Calculated properties

Formula & Symmetry & System & Theory & Result \\
\hline
orthorhombic BaO$_6$PbZr$_2$ & Pmm2, orthorhombic & (001) biaxial strain, ε = -2% & MACE-MPA-0 (machine-learned potential) & E(ε) − E(0) 9.020 meV/atom; mean biaxial stress (tension positive) -4.484 GPa \\
BaAg2O2 & I41/amd & +1% biaxial strain in the (110) plane, other dimensions held & GGA-PBEsol & E(ε) − E(0) 1.840 meV/atom; mean biaxial stress (tension positive) 1.796 GPa \\
wurtzite ZnS & P63mc & +2% biaxial strain in the (0001) plane & Stillinger-Weber (force field) & E(ε) − E(0) 4.617 meV/atom; mean biaxial stress (tension positive) 1.893 GPa \\
L12 Pt$_3$Ti & - & (110) biaxial strain, ε = +1% & MEAM (force field) & E(ε) − E(0) 3.445 meV/atom; mean biaxial stress (tension positive) 3.574 GPa \\
orthorhombic CaCdPtSn & Amm2, orthorhombic & (010) biaxial strain, ε = +3% & MACE-MPA-0 (machine-learned potential) & E(ε) − E(0) 8.243 meV/atom; mean biaxial stress (tension positive) 1.801 GPa \\
orthorhombic ordered In$_{0.2}$Ga$_{0.8}$P & Imm2, orthorhombic & +4.5% uniaxial deformation along [100] & GFN1-xTB (tight binding) & E(ε) − E(0) 12.99 meV/atom; uniaxial stress σ (positive in tension) 3.943 GPa \\
InGa2As3 & P3m1 & +1.6% biaxial strain in the (10-10) plane & PBEsol+D4 & E(ε) − E(0) 4.789 meV/atom; mean biaxial stress (tension positive) 2.002 GPa \\
orthorhombic tridymite (silica) & C222$_1$, orthorhombic & (001) biaxial strain, ε$_∥$ = +1.5%, ε$_⊥$ = 0 & MACE-MPA-0 (machine-learned potential) & E(ε) − E(0) 1.455 meV/atom; mean biaxial stress (tension positive) 0.983 GPa \\